First-principles data

Si(110), with one H on each top Si atom, etch step H(g) → H (on the site's own Si), with the surface's Si-Si (the named bond) parted (the first reaction of H• near the Si-Si back bond of (*Si)(*SiH)SiH2; once the site has reacted with 1 H2), 1.25 nm² cell by r2SCAN+rVV10 => ΔZPE of reaction, from isolated reactants to product 0.19 eV
GaN(10-10) with all top-layer Ga and N atoms singly terminated by OH and H, respectively, etch step *NH + HBr(g) → Br (held as an anion, near the surface but with no covalent bond to it) + *NH-H (HBr splitting its H-Br bond), in-plane cell area of 0.99 nm² by r2SCAN+rVV10 (remark: other bonds change too) => ΔZPE of reaction, from isolated reactants to product 0.17 eV
Si0.5Ge0.5(100)-2×1 capped with one H per dimer atom, etch step H(g) → H (on its neighbour Si), with the surface's Si-Si parted (the first reaction of H• near the Ge-Si dimer bond of (*Ge)2(*SiH)GeH), cell area 1.22 nm² by r2SCAN+rVV10 (remark: one random arrangement of the alloy) => ΔZPE of reaction (separated reactants → product) 0.19 eV
Ge(100)-(2×1), with one H on each dimer atom, etch step (*Ge)2(*GeH)GeH + H(g) → (*Ge)2GeH2 + *GeH• (H• breaking the Ge-Ge dimer bond), 1.28 nm² cell by r2SCAN+rVV10 => ΔZPE of reaction, from isolated reactants to product 0.17 eV
borophosphosilicate glass with three B and two P to 14 Si (modelled as Si28B6P4O75), reaction P-O + H2O → P-OH + H-O of one molecule with one P-O bond, at one 1.56 Å bond picked as typical, with the attacked P bonded to 4 O, and the leaving O to 1 P and 1 Si at an angle of 147° to the bond by r2SCAN+rVV10 (remark: the glass is a bond-switching model) => change in zero-point energy on reaction (from the free molecule and the empty glass) 0.11 eV
amorphous Y2O3, reaction Y-O + H2O → Y-OH + H-O of one molecule with one Y-O bond, at one 2.32 Å bond picked for a low transition state, with the attacked Y bonded to 6 O, and the leaving O to 3 Y at angles of 96° and 131° to the bond by r2SCAN+rVV10 (remark: a learned potential made the glass; other bonds change too; the molecule falls apart with no barrier) => change in zero-point energy on reaction (from the free molecule and the empty glass) 0.10 eV
otherwise H-covered Si0.75Ge0.25(001)-2×1, strained to the lattice of Si (−1.0%), reaction Cl* + H* → HCl(g) (recombinative desorption) at neighbouring atoms of two dimers in one row (Ge-Cl and Ge-H), 2.36 nm² cell by r2SCAN+rVV10 (remark: one random arrangement of the alloy) => change in the reaction energy on including ZPE, with the products fully separated -0.06 eV
H-covered 4H-SiC(000-1) with bilayer steps, apart from the reacting sites, reaction H2O(g) → OH* + H* (dissociative adsorption) at two neighbouring atoms of a step's edge (bare Si and bare Si), surface supercell of 2.62 nm² by r2SCAN+rVV10 (remark: a structure isn't fully relaxed; its electronic state is in doubt) => ΔZPE of reaction (separated reactants → product) 0.07 eV